The (001) surface of Ti2AlO5 (space group Cmcm) (14.5 Å film) was studied in r2SCAN, where its density of states within about 0.2 eV of the Fermi energy equals 0.526 states/eV per atom. Within PBEsol, orthorhombic InCu$_{2}$BaSe$_{2}$S$_{2}$ (space group Fmm2) is found to have a ΔH$_{f}$ of -0.73 eV per atom. The Vac$_{\mathrm{Bi}}^{0}$ defect in rhombohedral Bi$_{2}$CdK$_{4}$ (space group R$\bar{3}$m) (periodic cell with 28 atoms) was studied in r2SCAN, where its avg. 1NN radial relaxation around the defect (+ outward, − inward) equals -1.827 Å and its largest displacement magnitude among host-lattice atoms equals 1.827 Å. Within LDA, the Nb$_{\mathrm{Ti}}$ defect in hexagonal MoTiS$_{4}$ (space group P$\bar{6}$m2) (25% Nb-doped) (remark: doubtful: the average over energy may be far from the value at the Fermi level itself, and can even change the other way) is found to have a density of states within about 0.4 eV of the Fermi energy of 0.334 states/eV per atom.